DFT results

We ran HSE06+D3(BJ) on Nb3 S8 Ti1 in P3̄m1 (remark: doubtful: it includes the strain energy of another functional's geometry) and found that its energy relative to the composition-weighted average of TiS₂ and NbS₂ in their P3̄m1 forms is 3.212 meV per atom.